PET-OMAD-S (machine-learned potential) predicts that Cu4SnGeS6 [Cm] has a ΔH$_f$ of -0.37 eV atom⁻¹.